At the r2SCAN+rVV10 level, 6-layer MoS<sub>2</sub> stacked AbA BcB CaC BcB CaC BcB from bottom to top (stacking listed bottom to top, anions in uppercase) (remark: not checked against measurements) shows an atom-averaged electrostatic potential of layer 5 minus that of layer 4 (counting from the bottom) of -54.4 mV, an upward e⁻ transfer (layer 4 → layer 5) of 1.80 ×10¹² cm⁻², an atom-averaged electrostatic potential of layer 6 minus that of layer 5 (counting from the bottom) of 45.1 mV and an upward e⁻ transfer (layer 5 → layer 6) of -1.67 ×10¹² cm⁻².

At the r2SCAN+rVV10 level, a 5-layer stack of InSe in AbbA BccB AbbA CaaC AbbA stacking (stacking listed bottom to top, anions in uppercase) (remark: not checked against measurements) shows an atom-averaged electrostatic potential of layer 5 minus that of layer 4 (counting from the bottom) of -16.6 mV and an upward e⁻ transfer (layer 4 → layer 5) of 0.46 ×10¹² cm⁻².